First-principles data

According to r2SCAN+rVV10 on rescaled rev-vdW-DF2 geometries, Rh in place of one Ti atom 0.6 Å below the Si/Ti-terminated C54-TiSi2(131) surface (axes a < b < c) (remark: the same calculation in rev-vdW-DF2 missed its lab check on pure metals) has a Rh-for-Ti substitution energy vs. solid rhodium and titanium of -0.30 eV and an energy of segregation from the corresponding site 4.6 Å deep to this site (negative if favorable) of -0.71 eV.

According to r2SCAN+rVV10 on rescaled rev-vdW-DF2 geometries, one Ru atom filling a single Ti vacancy 0.4 Å beneath the Si/Ti-terminated (210) facet of TiSi (axis convention b < c < a) (remark: the same calculation in rev-vdW-DF2 missed its lab check on pure metals) has a Ru-for-Ti substitution energy vs. solid ruthenium and titanium of 0.35 eV and an energy of segregation from the corresponding site 5.1 Å deep to this site (negative if favorable) of -1.07 eV.

According to BEEF-vdW on rescaled rev-vdW-DF2 geometries, substitutional Zr on the Si site 4.5 Å below the Mo/Si-terminated (110) surface of tetragonal MoSi<sub>2</sub> (remark: the same calculation in rev-vdW-DF2 missed its lab check on pure metals) has a Zr-for-Si substitution energy vs. solid zirconium and silicon of 1.93 eV.

According to BEEF-vdW on rescaled rev-vdW-DF2 geometries, the Al<sub>3</sub>Ti(110) slab with one Nb atom substituted at the Ti site 1.3 Å below its Al-terminated surface (remark: the same calculation in rev-vdW-DF2 missed its lab check on pure metals) has a Nb-for-Ti substitution energy vs. solid niobium and titanium of -0.13 eV and an energy of segregation from the corresponding site 4.0 Å deep to this site (negative if favorable) of -0.02 eV.

According to rev-vdW-DF2, the NiAl(100) slab with one Ru atom substituted at the Ni site 1.4 Å below its Al-terminated surface (remark: this method missed its lab check on pure metals; the clean slab may be magnetic) has an incorporation energy of Ru in place of Ni with respect to crystalline Ru and ferromagnetic crystalline Ni of -0.21 eV.

At the r2SCAN+rVV10 on rescaled rev-vdW-DF2 geometries level, the Mo(100) slab with a single Sb-for-Mo substitution at 4.6 Å depth (remark: the same calculation in rev-vdW-DF2 missed its lab check on pure metals) shows a substitutional incorporation energy (Sb source: gaseous SbH<sub>3</sub> minus 3/2 H<sub>2</sub>, Mo sink: crystalline Mo) of -0.32 eV.

At the BEEF-vdW on rescaled rev-vdW-DF2 geometries level, substitutional Sc at a lattice site 0.8 Å below the stepped Ru(10-15) surface (remark: the same calculation in rev-vdW-DF2 missed its lab check on pure metals) shows a Sc-for-Ru substitution energy vs. solid scandium and ruthenium of -1.79 eV and an energy of segregation from the corresponding site 3.9 Å deep to this site (negative if favorable) of -1.18 eV.

At the rev-vdW-DF2 level, the Ir(100) slab with a single H-for-Ir substitution at 1.8 Å depth (H sitting off-center within the vacancy, E<sub>f</sub> of the vacancy included) (remark: this method missed its lab check on pure metals; the real surface reconstructs, unlike this one; metastable, as the impurity lies lower away from the site) shows an E<sub>sub</sub>(H_Ir), references ½ H<sub>2</sub> gas and solid Ir of 1.91 eV and an energy of segregation from the corresponding site 3.8 Å deep to this site (negative if favorable) of -0.22 eV.

At the r2SCAN+rVV10 on rescaled rev-vdW-DF2 geometries level, S substituting for one N atom 2.4 Å below the N-terminated (10-11) surface of TaN in the ε phase (remark: the same calculation in rev-vdW-DF2 missed its lab check on pure metals) shows a substitution energy (S taken from gaseous H2S minus H2, N returned to gaseous NH3 minus 3/2 H2) of 2.72 eV and an energy of segregation from the corresponding site 4.8 Å deep to this site (negative if favorable) of -0.18 eV.